We ran r2SCAN on double perovskite Ba₂MgMoO₆ and found that its shear modulus μ is 81.9 GPa and its Young's modulus of elasticity is 204 GPa. We ran r2SCAN+rVV10 on potassium indium antimonide (K₂In₂Sb₃) in P2₁/c, #14 and found that its shear modulus μ is 13 GPa and its Young's modulus of elasticity is 33 GPa. When Hf2PdAl3 in P63/mmc is calculated with r2SCAN, the shear modulus μ is 90 GPa and the Young's modulus of elasticity is 223 GPa. We ran r2SCAN on BaSrZrNbO₆ in F4̄3m, #216 and found that its shear modulus μ is 92 GPa and its Young's modulus of elasticity is 235 GPa. We ran r2SCAN+rVV10 on ordered Cd₀.₆Zn₀.₄Te₀.₂S₀.₈ in Imm2, #44 and found that its shear modulus μ is 21 GPa and its Young's modulus of elasticity is 56 GPa. When intermetallic LuAuAl in P6̄2m, #189 is calculated with PBEsol, the shear modulus μ is 40 GPa and the Young's modulus of elasticity is 108 GPa. When lithium strontium tantalum oxide (Li₂SrTa₂O₇) in I4/mmm, #139 is calculated with r2SCAN, the shear modulus μ is 86 GPa and the Young's modulus of elasticity is 209 GPa. We ran r2SCAN on Ta2Pt3S8 in Pbam and found that its shear modulus μ is 25 GPa and its Young's modulus of elasticity is 60 GPa. We ran r2SCAN on intermetallic Fe₁₅Ir in Pm3̄m, #221 and found that its shear modulus μ is 62 GPa and its Young's modulus of elasticity is 168 GPa. We ran r2SCAN on Ir8As23S in Pm and found that its shear modulus μ is 94 GPa and its Young's modulus of elasticity is 230 GPa. When yttrium palladium aluminum oxide (Y₁₆PdAl₁₅O₄₈) in P1̄, #2 is calculated with PBEsol, the shear modulus μ is 108 GPa and the Young's modulus of elasticity is 275 GPa. We ran r2SCAN+rVV10 on LaNiSb in P63/mmc and found that its shear modulus μ is 36 GPa and its Young's modulus of elasticity is 94 GPa. When BaCoTeO₆ in P312, #149 is calculated with r2SCAN+U, the shear modulus μ is 46 GPa and the Young's modulus of elasticity is 120 GPa. We ran r2SCAN+U on YCoB₅O₁₀ in P2₁/c, #14 and found that its shear modulus μ is 67 GPa and its Young's modulus of elasticity is 178 GPa. We ran r2SCAN on A15 Ta₃Sb and found that its shear modulus μ is 92 GPa and its Young's modulus of elasticity is 239 GPa. We ran r2SCAN+rVV10 on Bi12TiO20 in I23 and found that its shear modulus μ is 36 GPa and its Young's modulus of elasticity is 91 GPa. When zirconium molybdenum silicide (ZrMoSi) in Pnma, #62 is calculated with r2SCAN, the shear modulus μ is 107 GPa and the Young's modulus of elasticity is 270 GPa. We ran r2SCAN+rVV10 on zinc beryllium sulfide (Zn₄BeS₅) in I4̄, #82 and found that its shear modulus μ is 41 GPa and its Young's modulus of elasticity is 105 GPa. When intermetallic Sc₃Co₂In₄ in P6̄, #174 is calculated with r2SCAN, the shear modulus μ is 51 GPa and the Young's modulus of elasticity is 128 GPa. We ran r2SCAN+rVV10 on gallium bismuth arsenide (Ga₂BiAs) in I4̄2d, #122 and found that its shear modulus μ is 35 GPa and its Young's modulus of elasticity is 87 GPa. We ran r2SCAN on Sr2ZnUO6 in P21/c and found that its shear modulus μ is 46 GPa and its Young's modulus of elasticity is 122 GPa. We ran r2SCAN on praseodymium iridium antimonide (PrIrSb) in Pnma, #62 and found that its shear modulus μ is 52 GPa and its Young's modulus of elasticity is 138 GPa. We ran r2SCAN on intermetallic Pd₃Cu₃Ga₂ in P4̄m2, #115 and found that its shear modulus μ is 53 GPa and its Young's modulus of elasticity is 143 GPa. When hafnium vanadium carbide (Hf₂V₂C₃) in R3̄m, #166 is calculated with r2SCAN, the shear modulus μ is 104 GPa and the Young's modulus of elasticity is 271 GPa. When Tl₂TeS₄ in C2/m, #12 is calculated with r2SCAN+rVV10, the shear modulus μ is 12 GPa and the Young's modulus of elasticity is 32 GPa. When BaLaCuS3 in Pnma is calculated with r2SCAN, the shear modulus μ is 35 GPa and the Young's modulus of elasticity is 89 GPa. When intermetallic Fe₃Co₇ in C2/m, #12 is calculated with r2SCAN+rVV10, the shear modulus μ is 114 GPa and the Young's modulus of elasticity is 288 GPa. We ran r2SCAN on ordered Cd₀.₈Zn₀.₂O in R3m, #160 and found that its shear modulus μ is 17 GPa and its Young's modulus of elasticity is 49 GPa. We ran LDA on alpha-NbPd₃ and found that its shear modulus μ is 100 GPa and its Young's modulus of elasticity is 265 GPa. We ran r2SCAN+rVV10 on calcium magnesium phosphide (Ca₂Mg₂P₃) in C2/m, #12 and found that its shear modulus μ is 41 GPa and its Young's modulus of elasticity is 101 GPa. When TaAu5 in P4/mmm is calculated with r2SCAN, the shear modulus μ is 31 GPa and the Young's modulus of elasticity is 88 GPa. We ran r2SCAN on palladium tin arsenide (Pd₂SnAs) in P2₁/c, #14 and found that its shear modulus μ is 26 GPa and its Young's modulus of elasticity is 73 GPa.